Calculated properties

DD-RSH-CAM predicts that interstitial Cl in alpha-As2Te3 [C2/m] (remark: this charge state isn't settled) has a shortest Cl–Te bond length, q = +1 of 2.47 Å and a shortest Cl–Te bond length, q = -1 of 2.98 Å.

HSE predicts that Clᵢ in 2H-MoTe₂ has a shortest Cl–Te bond length, q = +1 of 2.31 Å and a shortest Cl–Te bond length, q = -1 of 2.90 Å.